Computed values

Compound & Space group & System & Method & Remark & Result \\
\hline
tetragonal CsSi$_2$Ta$_8$Te$_8$ & P422, tetragonal & - & r2SCAN+rVV10 & - & energy of formation -0.66 eV per atom \\
cubic Cs$_2$Ge$_2$Se$_5$ & P$\bar{4}$3m, cubic & - & HSE06 & - & calculated least direct gap 2.87 eV \\
hexagonal InNb$_3$O$_6$ & P$\bar{6}$2m, hexagonal & - & r2SCAN+rVV10 & - & density 5.27 g/cm³; energy above competing phases 213 meV/atom; cohesive energy 6.35 eV/atom \\
(103)-oriented tetragonal PrSi$_2$ surface & I4$_1$/amd, tetragonal & - & r²SCAN & - & surface energy 0.79 J/m² \\
(0001)-oriented trigonal MgNiO$_3$ surface & P$\bar{3}$1c, trigonal & - & HSE06, as a correction to r2SCAN+rVV10 & - & ionisation energy by HSE06 9.28 eV; electron affinity by HSE06 at the most stable face 6.55 eV \\
monoclinic S$_4$Se$_3$W$_2$ & C2, monoclinic & - & HSE06 & - & calculated least direct gap 2.26 eV \\
tetragonal As$_8$OsRh$_{15}$ & P$\bar{4}$2m, tetragonal & - & r²SCAN & - & volume 15.4 Å³ per atom \\
AlNZr$_2$ MAX phase & - & compare: mixture & LDA & - & volume in LDA 15.77 Å³ per atom; formation energy in LDA -1.303 eV per atom \\
GaAl3As4 & P-43m & (100) surface & r²SCAN & on (100), with the saddle 0.61 eV below the gas & barrier to splitting gaseous NH3 in r2SCAN 0.00 eV \\
monoclinic As$_3$LiO$_8$ & C2/c, monoclinic & lithium vacancy defect & r2SCAN+rVV10, against HSE06's band edges & - & defect's acceptor level, above the valence-band top 0.96 eV; defect's deepest level, from the nearer band edge 0.96 eV \\
rhombohedral Cu$_6$HgIn$_6$O$_{14}$Sr & R$\bar{3}$, rhombohedral & - & HSE06 & - & energy of formation -1.27 eV per atom \\
(010)-oriented monoclinic Ag$_4$Ge$_2$HgS$_7$ surface & Cc, monoclinic & - & r²SCAN & perhaps lowered by a distortion & surface energy 0.37 J/m² \\
(211)-oriented tetragonal Te$_4$Th surface & I422, tetragonal & - & r2SCAN+rVV10 & perhaps lowered by a distortion & surface energy 0.38 J/m² \\
CsTa3TeSe3S2 & Amm2 & - & r²SCAN & - & density 6.35 g/cm³; energy above competing phases -2 meV/atom; cohesive energy 5.15 eV/atom; states at Fermi level 0.48 per eV per atom \\
rhombohedral AgAu$_5$ & R32, rhombohedral & - & r²SCAN & - & volume 17.5 Å³ per atom \\
triclinic O$_{40}$SnSr$_{15}$W$_8$ & P1, triclinic & - & r²SCAN & - & energy of formation -2.89 eV per atom \\
orthorhombic Ge$_2$MgNi$_4$Zn$_5$ & Imma, orthorhombic & - & RPBE & relaxed again to a volume 9% larger than its try's & adsorption energy of CO by RPBE -1.15 eV \\
tetragonal Al$_4$Cs$_2$CuSi$_2$ & I4/mmm, tetragonal & - & r2SCAN+rVV10 & - & shear modulus 25 GPa; Young's modulus 60 GPa \\
trigonal CuO$_4$YZn$_2$ & P$\bar{3}$m1, trigonal & - & r²SCAN & - & net moment 0.00 μB per atom \\
orthorhombic Al$_8$BaSr$_3$ & Pmm2, orthorhombic & - & r²SCAN & - & shear modulus 36 GPa; Young's modulus 85 GPa \\
hexagonal C$_6$MgTe$_4$TlZr$_{12}$ & P$\bar{6}$, hexagonal & - & r²SCAN & - & energy of formation -0.90 eV per atom \\
orthorhombic N$_2$Te$_3$Y$_4$ & Pnma, orthorhombic & - & r²SCAN & - & volume 25.6 Å³ per atom \\
cubic CeHfO$_4$ & Fd$\bar{3}$m, cubic & - & r²SCAN & - & density 8.79 g/cm³; energy above competing phases 88 meV/atom; cohesive energy 7.29 eV/atom \\
hexagonal Ga$_6$O$_{15}$Sb$_4$ & P6$_3$mc, hexagonal & - & r²SCAN & - & energy of formation -1.74 eV per atom \\